Calculated properties

[PBE] GeSi2C3 in P3m1, neutral Ge vacancy, 24-atom cell: computed energy gap between occupied and unoccupied states = 0.000 eV
[HSE06] Sn2SeTe in R-3m (remark: doubtful: the k-points may have missed a band edge, or a crossing of bands): computed energy gap between occupied and unoccupied states = 0.175 eV
[LDA] PbSi3Ge4 in Pm, Bi substituting for Si (next to 2 Ge, 1 Pb and 1 Si), 16.7% Bi: computed energy gap between occupied and unoccupied states = 0.000 eV
[HSE06] GaAl2N3 in Cmc2_1, gallium-site magnesium, 1 out of 4: computed energy gap between occupied and unoccupied states = 0.000 eV
[LDA] Y2Se2HI in Pmm2, selenium-site bromine (10-fold site), 1 out of 8: computed energy gap between occupied and unoccupied states = 0.000 eV
[rev-vdW-DF2] Hf2PtS2Se4 in P3m1 (remark: doubtful): computed energy gap between occupied and unoccupied states = 0.153 eV
[PBE] Sn2GeSi in P3m1: computed energy gap between occupied and unoccupied states = 0.000 eV
[PBE] 2H-AlP, phosphorus-site sulfur, 25% S doping: computed energy gap between occupied and unoccupied states = 0.000 eV
[r²SCAN+D3(BJ)] InSb3Se3Te3 in P1: computed energy gap between occupied and unoccupied states = 0.035 eV
[PBE+D3] stannite Cu2ZnSnS4, zinc-site indium, 1 out of 4: computed energy gap between occupied and unoccupied states = 0.000 eV
[PBE] SnSi3 in R3, neutral tin vacancy (site 3 of 3), calculated in a cell of 24 atoms: computed energy gap between occupied and unoccupied states = 0.000 eV
[HSE06] Li2NbBiO6 in R3: computed energy gap between occupied and unoccupied states = 2.913 eV
[PBE] Ag2GeWSe6 in R3, neutral tungsten-on-silver antisite (site 1 of 2), calculated in a cell of 30 atoms: computed energy gap between occupied and unoccupied states = 0.000 eV
[HSE06] In3PAs2 in I-4m2, indium-site lead (next to 4 As), -1.5% equibiaxial strain parallel to (001), Pb doping level 16.7%: computed energy gap between occupied and unoccupied states = 0.000 eV
[GFN1-xTB (tight binding)] SiGe in Cm, germanium-site bismuth (next to 1 Ge and 3 Si), -1% biaxial strain in the (10-10) plane (cubic {211}), 1 in 27 substituted: computed energy gap between occupied and unoccupied states = 0.000 eV
[HSE06] Sc3AlIn2N6 in P31m, neutral scandium vacancy, calculated in a cell of 36 atoms: computed energy gap between occupied and unoccupied states = 0.659 eV, M_tot per cell = 3 Bohr magnetons, maximum atom-resolved spin moment = 0.586 Bohr magnetons
[LDA] B2NAs in P-4m2, arsenic-site sulfur, 10% S doping: computed energy gap between occupied and unoccupied states = 0.000 eV
[LDA] SnSi7C8 in R3m, carbon-site boron (site 7 of 8), 12.5% B doping: computed energy gap between occupied and unoccupied states = 0.000 eV
[LDA] InTe in I4/mcm, neutral indium vacancy (4-fold site), calculated in a cell of 32 atoms: computed energy gap between occupied and unoccupied states = 0.000 eV
[PBE+D3(BJ)] Hf3ZrSe8 in P-3m1: computed energy gap between occupied and unoccupied states = 0.167 eV
[PBE0@PBE] LiF2H in R-3m, neutral fluorine vacancy, (0001) biaxial strain ε = -2% (indexed on the ordered crystal's axes), 32 atoms per cell: computed energy gap between occupied and unoccupied states = 4.897 eV, M_tot per cell = 1 Bohr magnetons, maximum atom-resolved spin moment = 0.217 Bohr magnetons
[LDA] chalcopyrite CuGaSe2 in I-42d, copper-site zinc, biaxial ε∥ = +0.75% on (001), doping level 1/8: computed energy gap between occupied and unoccupied states = 0.000 eV
[PBEsol] B3N2P in Cm, neutral nitrogen vacancy (site 3 of 4), calculated in a cell of 36 atoms: computed energy gap between occupied and unoccupied states = 0.000 eV
[LDA] B2NP in P3m1, neutral phosphorus-on-boron antisite (3-fold site), calculated in a cell of 36 atoms: computed energy gap between occupied and unoccupied states = 0.095 eV